| crystal | space group | theory | remark | relative energy vs. I4/m ordering [meV/atom] |
|---|---|---|---|---|
| tetragonal HoAgRb2F6 | P4/mcc, tetragonal | r²SCAN | doubtful: it includes the strain energy of another functional's geometry | 33.19 |
| Ca2HfTiO6 | P4/mcc | GGA-PBEsol | - | 12.14 |
| Sr2ScNbO6 | P4/mcc | vdW-DF2 | doubtful: it includes the strain energy of another functional's geometry | 19.59 |
| tetragonal TaPb2ScO6 | P4/mcc, tetragonal | HSE | - | 25.97 |